Simulation summary

Calculations on hexagonal close-packed Ru (-1.6% biaxial strain parallel to (0001)) with EAM (force field) yield an elastic strain energy of 16.89 meV atom⁻¹ and an average in-plane stress (tensile positive) of -13.14 GPa.

With PET-OMat-S (machine-learned potential), we obtain for Pt<sub>4</sub>CoAl<sub>5</sub> (space group P4/mmm, tetragonal) (shear strain of +3% between the [001] and [100] directions) an elastic strain energy of 3.160 meV atom⁻¹ and a τ<sub>shear</sub> of 2.384 GPa.

Calculations on Pb<sub>2</sub>LiCuS<sub>2</sub>F<sub>2</sub> (space group P-4m2, tetragonal) (-1.2% biaxial strain parallel to (001)) with CHGNet 0.3.0+D3(BJ) (machine-learned potential) yield an elastic strain energy of 0.777 meV atom⁻¹ and an average in-plane stress (tensile positive) of -0.698 GPa.

Calculations on Mo<sub>3</sub>Rh (space group Pm-3n, cubic) (+1.5% biaxial strain parallel to (110)) with MACE-MPA-0 (machine-learned potential) yield an elastic strain energy of 6.710 meV atom⁻¹ and an average in-plane stress (tensile positive) of 4.578 GPa.

Calculations on SnSi<sub>5</sub>C<sub>6</sub> (space group R3, rhombohedral) (-3% strain applied along the [0001] axis) with PET-OMAD-S (machine-learned potential) yield an elastic strain energy of 14.72 meV atom⁻¹ and a uniaxial stress (+ tensile, − compressive) of -14.20 GPa.

With CHGNet 0.3.0 (machine-learned potential), we obtain for NbNi<sub>2</sub> (space group P6<sub>3</sub>/mmc, hexagonal) (-2% biaxial strain parallel to (0001)) an elastic strain energy of 4.875 meV atom⁻¹ and an average in-plane stress (tensile positive) of -2.865 GPa.

Calculations on monoclinic AlNbO<sub>4</sub> (+1.5% strain along the [010] axis, no transverse cell relaxation) with DFT (r2SCAN) yield an elastic strain energy of 2.822 meV atom⁻¹ and a uniaxial stress (+ tensile, − compressive) of 5.041 GPa.

With DFT (r2SCAN), we obtain for MgHg<sub>5</sub>S<sub>2</sub>Te<sub>4</sub> (space group P3m1, trigonal) (-1.2% biaxial strain parallel to (0001)) an elastic strain energy of 2.232 meV atom⁻¹ and an average in-plane stress (tensile positive) of -0.923 GPa.

Calculations on B20 CrGe (space group P2<sub>1</sub>3, cubic) (-3% biaxial strain parallel to (001), zero out-of-plane strain) with DFT (PBEsol) (remark: doubtful) yield an elastic strain energy of 35.21 meV atom⁻¹.

Calculations on Ni3Ti-type TiPt<sub>3</sub> (+1.5% biaxial strain parallel to (10-10), zero out-of-plane strain) with DFT (r2SCAN) (remark: doubtful) yield an elastic strain energy of 11.81 meV atom⁻¹.

Calculations on MgAl<sub>10</sub>O<sub>16</sub> (space group R3m, rhombohedral) (-1.6% strain applied along the [1-100] axis) with DFT (PBEsol) yield an elastic strain energy of 2.439 meV atom⁻¹ and a uniaxial stress (+ tensile, − compressive) of -4.940 GPa.

Calculations on Fe2PtPd4Ni5 (space group Pm) (+1.5% biaxial strain in the (001) plane) with EAM (force field) yield an elastic strain energy of 4.210 meV atom⁻¹ and an average in-plane stress (tensile positive) of 3.503 GPa.

With PET-OMAD-S (machine-learned potential), we obtain for Sn<sub>3</sub>Si<sub>6</sub>C (space group Imm2, orthorhombic) (+1% biaxial strain parallel to (001)) an elastic strain energy of 1.599 meV atom⁻¹ and an average in-plane stress (tensile positive) of 1.172 GPa.

Calculations on NaLiZnTe<sub>2</sub> (space group P3m1, trigonal) (+1.5% biaxial strain parallel to (0001)) with PET-OMAD-S (machine-learned potential) yield an elastic strain energy of 1.983 meV atom⁻¹ and an average in-plane stress (tensile positive) of 0.833 GPa.

With PET-OMat-S (machine-learned potential), we obtain for Gd3S2F4 (space group I4/mmm) (-3% uniaxial strain along [001]) an elastic strain energy of 4.367 meV atom⁻¹ and a uniaxial stress (+ tensile, − compressive) of -2.782 GPa.

With PET-MAD-S 1.6 (machine-learned potential), we obtain for Rb2TaNbO6 (space group Imm2) (+1.12% shear strain between [010] and [100]) an elastic strain energy of 0.528 meV atom⁻¹ and a τ<sub>shear</sub> of 1.102 GPa.

With DFT (r2SCAN), we obtain for SrFe<sub>2</sub>Se<sub>4</sub> (space group I4/m, tetragonal) (+2.4% biaxial strain parallel to (001), zero out-of-plane strain) (remark: doubtful) an elastic strain energy of 5.282 meV atom⁻¹ and an average in-plane stress (tensile positive) of 1.433 GPa.

Calculations on Co3Cu (space group P-6m2) (+1.6% biaxial strain in the (0001) plane, other dimensions held) with PET-OMat-S (machine-learned potential) yield an elastic strain energy of 7.217 meV atom⁻¹ and an average in-plane stress (tensile positive) of 6.281 GPa.

Calculations on SrCaCu2As2 (space group P-3m1) (+1.5% uniaxial strain along [0001], other dimensions held) with DFT (r2SCAN) yield an elastic strain energy of 1.105 meV atom⁻¹ and a uniaxial stress (+ tensile, − compressive) of 1.355 GPa.

With DFT (r2SCAN), we obtain for MoRh<sub>3</sub>Al<sub>2</sub> (space group P4/mmm, tetragonal) (-0.75% strain applied along the [001] axis) an elastic strain energy of 0.607 meV atom⁻¹ and a uniaxial stress (+ tensile, − compressive) of -2.023 GPa.

Calculations on Pb<sub>3</sub>Sn<sub>3</sub>S<sub>4</sub>Se<sub>2</sub> (space group P3m1, trigonal) (-3% strain along the [11-20] axis, no transverse cell relaxation) with r²SCAN+SOC yield an elastic strain energy of 6.635 meV atom⁻¹ and a uniaxial stress (+ tensile, − compressive) of -2.726 GPa.

Calculations on ZrPt<sub>2</sub>Se<sub>6</sub> (space group C2/m, monoclinic) (+1.2% biaxial strain parallel to (001)) with PET-MAD-S 1.6+D3(BJ) (machine-learned potential) yield an elastic strain energy of 1.458 meV atom⁻¹ and an average in-plane stress (tensile positive) of 0.853 GPa.

Calculations on La3AsS3 (space group P21/m) (+1.6% uniaxial strain along [001], other dimensions held) with DFT (PBEsol) yield an elastic strain energy of 2.184 meV atom⁻¹ and a uniaxial stress (+ tensile, − compressive) of 1.538 GPa.

Calculations on Hg<sub>3</sub>SeTe<sub>2</sub> (space group I-4m2, tetragonal) (shear strain of +2.4% between the [100] and [001] directions) with PET-OMAD-S+D3(BJ) (machine-learned potential) yield an elastic strain energy of 0.995 meV atom⁻¹ and a τ<sub>shear</sub> of 0.420 GPa.